Calculated properties

When LaAuGe (P6₃/mmc) is calculated with HSE, the calculated band gap is 0.00 eV.
We ran r2SCAN+U+rVV10 on Cs₄CuSb₂Br₁₂ (C2/m) and found that its volume is 33.8 Å³/atom.
When LuNiGe (Pnma) is calculated with r²SCAN, the states at the Fermi level per eV per atom of its element (Lu 5d) is 0.42, the states at the Fermi level per eV per atom of its element (Lu 4f) is 0.004, the states at the Fermi level per eV per atom of its element (Ni 3d) is 0.51, the states at the Fermi level per eV per atom of its element (Ge 4s) is 0.017 and the states at the Fermi level per eV per atom of its element (Ge 4p) is 0.34.
We ran r2SCAN shifted to the HSE06 gap on Ag₂PuF₆ (Immm) and found that its calculated onset above band gap is 0.11 eV, its onset of direct absorption at 10 per μm is 3.77 eV, its direct absorption at 589 nm is 0.00 per μm and its efficiency of an ideal solar cell 0.5 μm thick by direct absorption is 7.6 %.
We ran r2SCAN+rVV10 shifted to the HSE06 gap on C₄H₁₀N₄S₂ (P2₁/c) and found that its refractive index at 589 nm (at 41° from c) is 1.60, its refractive index at 589 nm (along b) is 1.86 and its refractive index at 589 nm (at 29° from a) is 1.92.
When Ca₄MgAl₂Si₃O₁₄ (P1) is calculated with r²SCAN, the r2SCAN gap without the coupling is 5.01 eV.
We ran r²SCAN on Y₂AuGe (Amm2) and found that its field gradient Vzz (Ge) is -5.46 ×10²¹ V/m², its field gradient's asymmetry (Ge) is 0.18, its quadrupole coupling size (Ge) is 25.9 MHz and its highest NQR line (Ge) is 4.30 MHz.
We ran r²SCAN on Y2CoSi2 (C2/m) and found that its energy of formation is -0.77 eV/atom.
When NaLiHSiB3O8 (P21/c) is calculated with r²SCAN, the electron mass (along c) is 0.54 m_e, the electron mass (along b) is 0.64 m_e and the electron mass (normal to the bc plane) is 0.67 m_e.
When RbCuPdF5 (Pnma) is calculated with r2SCAN shifted to the HSE06 gap, the refractive index at long wavelengths is 1.66, the electronic permittivity is 2.77, the refractive index at 589 nm is 1.71, the birefringence at long wavelengths is 0.106, the birefringence at 589 nm is 0.121 and the Abbe number is 17.
When SRO (P2₁/m) is calculated with r²SCAN, the electron density of states mass is 14 m_e, the effective density of conduction states at 300 K is 1.3e+21 per cm³, the distance to the next conduction band of its spin is 0.00 eV, the hole mass is 2.3 m_e, the hole density of states mass is 5.3 m_e and the effective density of valence states at 300 K is 3e+20 per cm³.
We ran r2SCAN+U+rVV10 on AgFeBr₅ (C2/c) and found that its net moment is 0.00 μB/atom.
We ran r²SCAN on LiAsTeO₆ (P3̄1c) and found that its field gradient Vzz (Li) is -0.011 ×10²¹ V/m², its field gradient's asymmetry (Li) is 0.00, its quadrupole coupling size (Li) is 0.011 MHz, its highest NQR line (Li) is 0.005 MHz, its field gradient Vzz (As) is 1.96 ×10²¹ V/m² and its field gradient's asymmetry (As) is 0.00.
We ran r2SCAN+rVV10 on KTlCaCl4 (I4mm) and found that its hole mass (in the ab plane) is 3.2 m_e and its hole mass (along c) is 4.7 m_e.
We ran HSE06 + SOC on rhodium diantimonide (P2₁/c) and found that its hole mass in the heaviest direction is 0.69 m_e, its hole density of states mass is 0.62 m_e and its effective density of valence states at 300 K is 1.2e+19 per cm³.
We ran r2SCAN shifted to the HSE06 gap on LaCuSnS₃ (Pnma) and found that its calculated onset above band gap is 0.04 eV, its onset of direct absorption at 10 per μm is 2.43 eV, its direct absorption at 589 nm is 3.5 per μm and its efficiency of an ideal solar cell 0.5 μm thick by direct absorption is 30.0 %.
We ran r²SCAN on Zr3Zn11 (Immm) and found that its permittivity at 633 nm (ε1) is -1.4 and its permittivity at 633 nm (ε2) is 18.
When ScAgGa (P6̄m2) is calculated with r²SCAN, the bulk modulus is 93 GPa.
When Sc₂Cu₃Zn (P6₃/mmc) is calculated with r²SCAN, the width of hyperbolic range is 0.00 eV and the mean interband ε2 from 800 to 2500 nm is 45.
When Y3NiZn3Ge2 (P-62m) is calculated with r²SCAN, the field gradient Vzz (Y) is -2.36 ×10²¹ V/m², the field gradient's asymmetry (Y) is 0.30, the field gradient Vzz (Ni) is 0.69 ×10²¹ V/m², the field gradient's asymmetry (Ni) is 0.00, the quadrupole coupling size (Ni) is 2.70 MHz and the highest NQR line (Ni) is 1.35 MHz.
We ran r²SCAN on U₃Co₂Si₇ (Cmmm) and found that its net moment is 0.00 μB/atom.
We ran r²SCAN on TaFeCoPt (Pmmm) and found that its colour CIELAB (L*) is 82, its colour CIELAB (a*) is -2, its colour CIELAB (b*) is 1 and its colour CIELAB (C*) is 2.
We ran r²SCAN on K₂ZrGe₂O₇ (C2/c) and found that its bulk modulus is 67 GPa.
We ran r²SCAN on the 119Sn Mössbauer spectrum of AcZnSnH (P3m1) and found that its isomer shift against CaSnO3 or SnO2 (Sn) is 1.69 mm/s, its quadrupole splitting (Sn) is 0.57 mm/s, its field gradient Vzz (Sn) is -6.86 ×10²¹ V/m² and its field gradient's asymmetry (Sn) is 0.00.
We ran r²SCAN on Li2Mg2Si4O11 (P-1) and found that its mean Bader charge (Li) is 0.91 e, its mean Bader charge (Mg) is 1.77 e, its mean Bader charge (Si) is 3.33 e and its mean Bader charge (O) is -1.70 e.
When CoRh₆Zn (C2/m) is calculated with r²SCAN, the resistivity times mean free path along worst axis is 19.7 ×10⁻¹⁶ Ω m².
When CoPt₄Be (P4/mmm) is calculated with r²SCAN, the mean Bader basin volume (Co) is 9.7 Å³, the mean Bader basin volume (Pt) is 17.1 Å³ and the mean Bader basin volume (Be) is 1.8 Å³.
When AgTaO₂F₂ (P2₁/m) is calculated with r²SCAN, the electron mass (at 10° from [10−1]) is 0.76 m_e, the electron mass (along b) is 0.90 m_e and the electron mass (at 20° from [101]) is 1.2 m_e.
When TbCuW₂O₈ (P1̄) is calculated with r²SCAN, the distance to the next valence band is 0.00 eV.
When BaAgSbSe₃ (P2₁/m) is calculated with r2SCAN+rVV10, the gap slope with pressure is 26.1 meV/GPa, the calculated gap slope with log volume is -0.91 eV and the hydrostatic bulk modulus is 34.7 GPa.
We ran r²SCAN on LiCaMnH₈ (I4̄) and found that its energy of formation is -0.29 eV/atom.
When SrPd2InGa (P4/nmm) is calculated with r²SCAN, the electrons per atom (filled shells, Ga 4s) is 1.4, the band centre from the Fermi level (filled shells, Ga 4s) is -6.54 eV, the electrons per atom (filled shells, Ga 4p) is 2.3 and the band centre from the Fermi level (filled shells, Ga 4p) is -2.61 eV.